Computed values

We ran ωB97M-V/SMD//B3LYP-D4 with 12 explicit outer waters and a learned potential's vibrations on the aqueous conversion of [Ag(C2H7NO)2]⁺ (T-shaped, singlet, ligand bound by 1 alcohol OH and 2 amine N, protonated at alcohol O and coordinated alcohol O) to [Ag(C2H7NO)2]⁺ (linear, singlet, ligand bound by 2 amine N, protonated at alcohol O ×2) (ligand, in any protonation state: ethanolamine) (remark: not checked against measurements; unsure by about 10 kJ/mol) and found that its standard Gibbs energy change at 25 °C is 1.0 kJ/mol.
We ran r²SCAN-D4/SMD//B3LYP-D4 with no outer waters on the aqueous conversion of [TaO(C2H4NO2)2(OH)2]⁻ (pentagonal bipyramidal, singlet, ligand bound by 2 amine N and 2 carboxyl O) to [TaO(C2H4NO2)(C2H5NO2)(OH)3]⁻ (octahedral, singlet, ligand bound by 1 amine N and 1 carboxyl O, protonated at amine N) (balanced by liquid water; ligand, in any protonation state: glycinate) (remark: not checked against measurements) and found that its standard Gibbs energy change at 25 °C is 11.4 kJ/mol.
We ran LC-ωPBE-D3(BJ)/SMD//B3LYP-D4 with no outer waters on the aqueous conversion of [Ce(C4H4O6)(OH)(H2O)5] (distorted pentagonal bipyramidal, doublet, ligand bound by 1 carboxyl O, protonated at alcohol O ×2) to [Ce(C4H4O6)(OH)(H2O)3] (pentagonal bipyramidal, doublet, ligand bound by 1 alcohol OH and 2 carboxyl O, protonated at alcohol O and coordinated alcohol O) (balanced by liquid water; ligand, in any protonation state: L-tartrate) (remark: not checked against measurements) and found that its standard Gibbs energy change at 25 °C is -15.7 kJ/mol.
We ran PBE0-D3(BJ)/SMD//B3LYP-D4 with no outer waters on the aqueous conversion of [Sn(C3H2O4)(OH)]⁻ (distorted trigonal pyramidal, singlet, ligand bound by 2 carboxyl O) to [Sn(C3H3O4)(OH)2]⁻ (trigonal pyramidal, singlet, ligand bound by 1 carboxyl O, protonated at carboxyl O) (balanced by liquid water; ligand, in any protonation state: malonate) (remark: not checked against measurements) and found that its standard Gibbs energy change at 25 °C is 28.5 kJ/mol.
When the aqueous conversion of [La(C5H7O2)(OH)(H2O)4]⁺ (distorted pentagonal bipyramidal, singlet, ligand bound by 2 carbonyl O) to [La(C5H7O2)(OH)(H2O)2]⁺ (trigonal bipyramidal, singlet, ligand bound by 2 carbonyl O) (balanced by liquid water; ligand, in any protonation state: acetylacetonate) is calculated with r²SCAN-D4/SMD//B3LYP-D4 with no outer waters (remark: not checked against measurements), the standard Gibbs energy change at 25 °C is 3.2 kJ/mol.
When the aqueous conversion of [VO2(C2H5NO2)2(H2O)]⁺ (trigonal bipyramidal, singlet, ligand bound by 2 carboxyl O, protonated at amine N ×2) to [VO(C2H5NO2)2(OH)2(H2O)]⁺ (octahedral, singlet, ligand bound by 2 carboxyl O, protonated at amine N ×2) (balanced by liquid water; ligand, in any protonation state: glycinate) is calculated with PBE0-D3(BJ)/SMD//B3LYP-D4 with no outer waters (remark: not checked against measurements), the standard Gibbs energy change at 25 °C is 10.0 kJ/mol.
When the aqueous conversion of [Zr(C3H2O4)(OH)(H2O)4]⁺ (distorted pentagonal bipyramidal, singlet, ligand bound by 2 carboxyl O) to [Zr(C3H2O4)(OH)(H2O)5]⁺ (dodecahedral, singlet, ligand bound by 2 carboxyl O) (balanced by liquid water; ligand, in any protonation state: malonate) is calculated with PBE0-D3(BJ)/SMD//B3LYP-D4 with no outer waters (remark: not checked against measurements), the standard Gibbs energy change at 25 °C is 22.3 kJ/mol.
We ran r²SCAN-D4/SMD//B3LYP-D4 with no outer waters on the aqueous conversion of [La(H2PO4)2(H2O)7]⁺ (tricapped trigonal prismatic, singlet, ligand bound by 2 phosphoryl O, protonated at phosphoryl O ×4) to [La(H2PO4)2(H2O)6]⁺ (square antiprismatic, singlet, ligand bound by 2 phosphoryl O, protonated at phosphoryl O ×4) (balanced by liquid water; ligand, in any protonation state: phosphate) (remark: not checked against measurements) and found that its standard Gibbs energy change at 25 °C is -4.6 kJ/mol.
We ran LC-ωPBE-D3(BJ)/SMD//B3LYP-D4 with no outer waters on the aqueous conversion of [Sc(C6H4O2)(H2O)4]⁺ (octahedral, singlet, ligand bound by 2 phenolic O) to [Sc(C6H5O2)(OH)(H2O)3]⁺ (octahedral, singlet, ligand bound by 1 phenolic O and 1 phenolic OH, protonated at coordinated phenolic O) (balanced by liquid water; ligand, in any protonation state: catecholate) (remark: not checked against measurements) and found that its standard Gibbs energy change at 25 °C is 14.6 kJ/mol.
When the aqueous conversion of [Co(C5H7O2)(H2O)4]²⁺ (octahedral, singlet, ligand bound by 2 carbonyl O) to [Co(C5H7O2)(H2O)4]²⁺ (octahedral, quintet, ligand bound by 2 carbonyl O) (ligand, in any protonation state: acetylacetonate) is calculated with ωB97M-V/SMD//B3LYP-D4 with no outer waters (remark: not checked against measurements), the standard Gibbs energy change at 25 °C is -27.2 kJ/mol.
When the aqueous conversion of [Mn(H2PO4)(H2O)5]²⁺ (octahedral, quintet, ligand bound by 1 phosphoryl O, protonated at phosphoryl O ×2) to [Mn(H3PO4)(OH)(H2O)4]²⁺ (octahedral, quintet, ligand bound by 1 phosphoryl O, protonated at phosphoryl O ×3) (balanced by liquid water; ligand, in any protonation state: phosphate) is calculated with ωB97M-V/SMD//B3LYP-D4 with 12 explicit outer waters and a learned potential's vibrations (remark: not checked against measurements; unsure by about 10 kJ/mol), the standard Gibbs energy change at 25 °C is 14.0 kJ/mol.
When the aqueous conversion of [In(H3SiO4)2(H2O)5]⁺ (pentagonal bipyramidal, singlet, ligand bound by 2 O, protonated at O ×6) to [In(H3SiO4)2(H2O)4]⁺ (octahedral, singlet, ligand bound by 2 O, protonated at O ×6) (balanced by liquid water; ligand, in any protonation state: silicate) is calculated with LC-ωPBE-D3(BJ)/SMD//B3LYP-D4 with no outer waters (remark: not checked against measurements), the standard Gibbs energy change at 25 °C is -29.6 kJ/mol.
When the aqueous conversion of [Zn(C5H7O2)2(H2O)2] (octahedral, singlet, ligand bound by 4 carbonyl O) to [Zn(C5H7O2)2(H2O)] (trigonal bipyramidal, singlet, ligand bound by 4 carbonyl O) (balanced by liquid water; ligand, in any protonation state: acetylacetonate) is calculated with r²SCAN-D4/SMD//B3LYP-D4 with no outer waters (remark: not checked against measurements), the standard Gibbs energy change at 25 °C is -0.6 kJ/mol.
We ran ωB97M-V/SMD//B3LYP-D4 with 12 explicit outer waters and a learned potential's vibrations on the aqueous conversion of [Ce(C2H5O7P2)(OH)(H2O)4] (dodecahedral, singlet, ligand bound by 3 phosphoryl O, protonated at alcohol O and phosphoryl O) to [Ce(C2H5O7P2)(OH)(H2O)3] (pentagonal bipyramidal, singlet, ligand bound by 3 phosphoryl O, protonated at alcohol O and phosphoryl O) (balanced by liquid water; ligand, in any protonation state: 1-hydroxyethane-1,1-diphosphonate) (remark: not checked against measurements; unsure by about 10 kJ/mol) and found that its standard Gibbs energy change at 25 °C is 49.0 kJ/mol.
When the aqueous conversion of [Co(C10H13N2O8)(H2O)]⁻ (distorted octahedral, quartet, ligand bound by 2 amine N and 3 carboxyl O, protonated at carboxyl O) to [Co(C10H13N2O8)]⁻ (octahedral, quartet, ligand bound by 2 amine N and 4 carboxyl O, protonated at carboxyl O) (balanced by liquid water; ligand, in any protonation state: ethylenediaminetetraacetate) is calculated with r²SCAN-D4/SMD//B3LYP-D4 with no outer waters (remark: not checked against measurements), the standard Gibbs energy change at 25 °C is -8.2 kJ/mol.
We ran LC-ωPBE-D3(BJ)/SMD//B3LYP-D4 with no outer waters on the aqueous conversion of [Hf(HPO4)2(OH)(H2O)2]⁻ (pentagonal bipyramidal, singlet, ligand bound by 4 phosphoryl O, protonated at phosphoryl O ×2) to [Hf(HPO4)(H2PO4)(OH)2(H2O)2]⁻ (pentagonal bipyramidal, singlet, ligand bound by 3 phosphoryl O, protonated at phosphoryl O ×3) (balanced by liquid water; ligand, in any protonation state: phosphate) (remark: not checked against measurements) and found that its standard Gibbs energy change at 25 °C is 13.7 kJ/mol.
We ran LC-ωPBE-D3(BJ)/SMD//B3LYP-D4 with no outer waters on the aqueous conversion of [Ce(C2H4O7P2)(H2O)4]⁻ (roughly pentagonal bipyramidal, doublet, ligand bound by 3 phosphoryl O, protonated at alcohol O) to [Ce(C2H5O7P2)(OH)(H2O)5]⁻ (square antiprismatic, doublet, ligand bound by 2 phosphoryl O, protonated at alcohol O and phosphoryl O) (balanced by liquid water; ligand, in any protonation state: 1-hydroxyethane-1,1-diphosphonate) (remark: not checked against measurements) and found that its standard Gibbs energy change at 25 °C is 30.8 kJ/mol.
When the aqueous conversion of [Co(C3H4N2)3(H2O)3]²⁺ (octahedral, quartet, ligand bound by 3 ring N, protonated at ring N ×3) to [Co(C3H4N2)3(H2O)3]²⁺ (octahedral, doublet, ligand bound by 3 ring N, protonated at ring N ×3) (ligand, in any protonation state: imidazole) is calculated with PBE0-D3(BJ)/SMD//B3LYP-D4 with no outer waters (remark: not checked against measurements), the standard Gibbs energy change at 25 °C is 44.2 kJ/mol.
We ran ωB97M-V/SMD//B3LYP-D4 with 12 explicit outer waters and a learned potential's vibrations on the aqueous conversion of [Sn(NO3)2(H2O)2] (pentagonal pyramidal, singlet, ligand bound by 4 O) to [Sn(NO3)2(H2O)3] (square pyramidal, singlet, ligand bound by 2 O) (balanced by liquid water; ligand, in any protonation state: nitrate) (remark: not checked against measurements; unsure by about 10 kJ/mol) and found that its standard Gibbs energy change at 25 °C is 7.0 kJ/mol.
When the aqueous conversion of [VO(C4H4O6)(OH)(H2O)2] (distorted octahedral, singlet, ligand bound by 1 alcohol O and 1 carboxyl O, protonated at alcohol O and carboxyl O) to [VO(C4H5O6)(OH)2] (tetrahedral, singlet, ligand bound by 1 alcohol O, protonated at alcohol O and carboxyl O ×2) (balanced by liquid water; ligand, in any protonation state: L-tartrate) is calculated with PBE0-D3(BJ)/SMD//B3LYP-D4 with no outer waters (remark: not checked against measurements), the standard Gibbs energy change at 25 °C is -7.2 kJ/mol.
We ran PBE0-D3(BJ)/SMD//B3LYP-D4 with no outer waters on the aqueous conversion of [Cu(C4H4O4)(H2O)]⁻ (distorted T-shaped, singlet, ligand bound by 2 carboxyl O) to [Cu(C4H5O4)(OH)]⁻ (linear, singlet, ligand bound by 1 carboxyl O, protonated at carboxyl O) (balanced by liquid water; ligand, in any protonation state: succinate) (remark: not checked against measurements) and found that its standard Gibbs energy change at 25 °C is -2.8 kJ/mol.
When the aqueous conversion of [Ta(C5H8NO4)(OH)4(H2O)] (octahedral, singlet, ligand bound by 1 carboxyl O, protonated at amine N) to [Ta(C5H7NO4)(OH)3] (octahedral, singlet, ligand bound by 1 amine N and 2 carboxyl O) (balanced by liquid water; ligand, in any protonation state: L-glutamate) is calculated with PBE0-D3(BJ)/SMD//B3LYP-D4 with no outer waters (remark: not checked against measurements), the standard Gibbs energy change at 25 °C is -28.4 kJ/mol.
We ran LC-ωPBE-D3(BJ)/SMD//B3LYP-D4 with no outer waters on the aqueous conversion of [Cu(C10H8N2)(H2O)4]²⁺ (octahedral, doublet, ligand bound by 2 ring N) to [Cu(C10H8N2)(H2O)2]²⁺ (square planar, doublet, ligand bound by 2 ring N) (balanced by liquid water; ligand, in any protonation state: 2,2′-bipyridine) (remark: not checked against measurements) and found that its standard Gibbs energy change at 25 °C is 12.5 kJ/mol.
We ran r²SCAN-D4/SMD//B3LYP-D4 with no outer waters on the aqueous conversion of [Ta(C6H5O3)(OH)4] (distorted octahedral, singlet, ligand bound by 1 carbonyl O and 1 phenolic O) to [TaO(C6H5O3)(OH)2] (square pyramidal, singlet, ligand bound by 1 carbonyl O and 1 phenolic O) (balanced by liquid water; ligand, in any protonation state: maltolate) (remark: not checked against measurements) and found that its standard Gibbs energy change at 25 °C is 19.3 kJ/mol.